Computed values

According to HSE06+rVV10 on r²SCAN+rVV10 geometries, free-standing monolayer 1H-MoS2 with two neighbouring S vacancies in the upper face (2D periodic supercell with 79 atoms) has a highest filled level relative to the vacuum (upper face) of -6.29 eV and a lowest empty level relative to the vacuum (upper face) of -4.82 eV.
At the PBEsol level, B2 TiRu (crystal structure from r2SCAN) shows a ρ₀λ product (constant mean free path approximation) of 15.2 ×10⁻¹⁶ Ω m².
According to optB88-vdW//rev-vdW-DF2, surface-mediated loss of the CH3CH(CH2)CH3 ligand, Rh(CH3CH(CH2)CH3)* → Rh* + CH3CH(CH2)CH3*, on Al/Rh-terminated RhAl(110) (remark: the same calculation in rev-vdW-DF2 missed its lab check) has a reaction barrier measured from the adsorbed reactant of 0.79 eV.
According to rev-vdW-DF2, the reaction Al(CH3CH(CH2)CH3)3* → Al(CH3CH(CH2)CH3)2* + CH3CH(CH2)CH3* on Al-terminated θ-CuAl2(001) precovered with 1.6 dmap per nm² (1.83 nm² cell, dmap: 1-dimethylamino-2-propoxide) (remark: the surface itself rearranges; the layer rearranges into a higher form than its reference, and a lower one may exist) has an Al-C bond length in the transition state (breaking bond) of 2.41 Å and a TS imaginary mode frequency with a frozen slab (absolute value) of 63 1/cm.